r2SCAN+rVV10 gives ordered WSe0.25Te1.75 in Cm, no. 8 (+1.6% axial strain in the [001] direction) a frequency of the lowest Γ-point optical mode (negative values denote imaginary frequencies) of 21.15 1/cm.

DFT (PBEsol) predicts that Cu2MgSc in P4/mmm, no. 123 has an elastic stiffness c13 of 63.16 GPa, an elastic stiffness c33 of 118.7 GPa, an elastic stiffness c44 of 51.73 GPa, a direction-averaged Drude plasma frequency of 5.860 eV, a bare in-plane plasma frequency ωp,ab of 5.686 eV and an unscreened plasma frequency along c of 6.193 eV.

HSE06 hybrid DFT gives AlCdLiS3 in Cm, no. 8 a frequency of the lowest Γ-point optical mode (negative values denote imaginary frequencies) of 75.83 1/cm.

r2SCAN meta-GGA predicts that Ge4Ni2TiZr in P4mm, no. 99 has a ΔEf of -0.51 eV/atom.